Simulation summary

r2SCAN+rVV10 run on orthorhombic GaSb3Se6 [Cmc21, No. 36] finished: single-layer ionization energy (IE) = 5.72 eV, single-layer electron affinity = 4.33 eV, monolayer thickness t (top to bottom atomic plane) = 6.57 Å, interlayer d-spacing of the bulk = 7.23 Å, closest interlayer contact distance = 3.54 Å
r2SCAN+rVV10 run on trigonal BiGeTe3 [P-31m, No. 162] finished: single-layer ionization energy (IE) = 5.47 eV, single-layer electron affinity = 4.11 eV, monolayer thickness t (top to bottom atomic plane) = 4.03 Å, relaxation strain of the exfoliated layer = -0.4 %, interlayer d-spacing of the bulk = 7.26 Å, closest interlayer contact distance = 4.05 Å
r2SCAN+rVV10 run on monoclinic PuSbI6 [C2, No. 5] finished: single-layer ionization energy (IE) = 5.93 eV, single-layer electron affinity = 4.88 eV, single-layer total magnetization = 5 μB per formula unit, monolayer thickness t (top to bottom atomic plane) = 3.54 Å, interlayer d-spacing of the bulk = 6.94 Å, closest interlayer contact distance = 4.20 Å
r2SCAN+rVV10 run on rhombohedral PaNBr [R-3m, No. 166] finished: single-layer ionization energy (IE) = 4.32 eV, single-layer electron affinity = 3.82 eV, monolayer thickness t (top to bottom atomic plane) = 6.84 Å, relaxation strain of the exfoliated layer = 0.0 %, interlayer d-spacing of the bulk = 9.98 Å, closest interlayer contact distance = 3.86 Å
r2SCAN+rVV10 run on monoclinic Pb3(PO4)2 [C2/c, No. 15] finished: single-layer ionization energy (IE) = 5.55 eV, single-layer electron affinity = 1.46 eV, monolayer thickness t (top to bottom atomic plane) = 4.73 Å, interlayer d-spacing of the bulk = 6.71 Å, closest interlayer contact distance = 2.73 Å
r2SCAN+rVV10 run on orthorhombic Sb2OS2 [Cmc21, No. 36] finished: single-layer ionization energy (IE) = 5.31 eV, single-layer electron affinity = 3.82 eV, monolayer thickness t (top to bottom atomic plane) = 6.09 Å, interlayer d-spacing of the bulk = 8.00 Å, closest interlayer contact distance = 3.21 Å
r2SCAN+rVV10 run on monoclinic Sc2PuCl6 [C2/m, No. 12] finished: single-layer ionization energy (IE) = 4.59 eV, single-layer electron affinity = 4.08 eV, monolayer thickness t (top to bottom atomic plane) = 3.71 Å, relaxation strain of the exfoliated layer = 0.0 %, interlayer d-spacing of the bulk = 6.49 Å, closest interlayer contact distance = 3.44 Å
r2SCAN+rVV10 run on HfZrS4 [C2/m] finished: single-layer ionization energy (IE) = 6.75 eV, single-layer electron affinity = 5.23 eV, monolayer thickness t (top to bottom atomic plane) = 2.88 Å, relaxation strain of the exfoliated layer = 0.0 %, interlayer d-spacing of the bulk = 6.00 Å, closest interlayer contact distance = 3.77 Å
r2SCAN+rVV10 run on rhombohedral CaSn2N2 [R-3m, No. 166] finished: single-layer ionization energy (IE) = 5.92 eV, single-layer electron affinity = 3.75 eV, monolayer thickness t (top to bottom atomic plane) = 5.54 Å, relaxation strain of the exfoliated layer = -0.2 %, interlayer d-spacing of the bulk = 9.43 Å, closest interlayer contact distance = 4.35 Å
r2SCAN+rVV10 run on monoclinic BiGa2AlSe6 [C2/c, No. 15] finished: single-layer ionization energy (IE) = 6.06 eV, single-layer electron affinity = 4.16 eV, monolayer thickness t (top to bottom atomic plane) = 3.26 Å, interlayer d-spacing of the bulk = 6.30 Å, closest interlayer contact distance = 3.70 Å
r2SCAN+rVV10 run on monoclinic PuS2I2 [C2/m, No. 12] finished: single-layer ionization energy (IE) = 6.39 eV, single-layer electron affinity = 5.73 eV, single-layer total magnetization = 4 μB per formula unit, monolayer thickness t (top to bottom atomic plane) = 4.06 Å, interlayer d-spacing of the bulk = 7.02 Å, closest interlayer contact distance = 3.99 Å
r2SCAN+rVV10 run on rhombohedral CaBi2O4 [R-3m, No. 166] finished: single-layer ionization energy (IE) = 4.77 eV, single-layer electron affinity = 1.44 eV, monolayer thickness t (top to bottom atomic plane) = 5.93 Å, relaxation strain of the exfoliated layer = 0.0 %, interlayer d-spacing of the bulk = 9.59 Å, closest interlayer contact distance = 3.76 Å
r2SCAN+rVV10 run on monoclinic Pt2TiS6 [C2/m, No. 12] finished: single-layer ionization energy (IE) = 6.28 eV, single-layer electron affinity = 5.30 eV, monolayer thickness t (top to bottom atomic plane) = 2.81 Å, relaxation strain of the exfoliated layer = 0.0 %, interlayer d-spacing of the bulk = 5.75 Å, closest interlayer contact distance = 3.57 Å
r2SCAN+rVV10 run on orthorhombic MnInSn2Se5 [Cmc21, No. 36] finished: single-layer ionization energy (IE) = 5.13 eV, single-layer electron affinity = 5.00 eV, single-layer total magnetization = 4 μB per formula unit, monolayer thickness t (top to bottom atomic plane) = 12.75 Å, interlayer d-spacing of the bulk = 9.60 Å, closest interlayer contact distance = 3.46 Å
r2SCAN+rVV10 run on monoclinic TlGa2PaCl8 [P2/m, No. 10] finished: single-layer ionization energy (IE) = 6.43 eV, single-layer electron affinity = 5.25 eV, monolayer thickness t (top to bottom atomic plane) = 3.10 Å, interlayer d-spacing of the bulk = 5.19 Å, closest interlayer contact distance = 3.41 Å
r2SCAN+rVV10 run on BiI2Cl [C2/m] finished: single-layer ionization energy (IE) = 6.85 eV, single-layer electron affinity = 3.93 eV, monolayer thickness t (top to bottom atomic plane) = 3.67 Å, interlayer d-spacing of the bulk = 6.87 Å, closest interlayer contact distance = 4.06 Å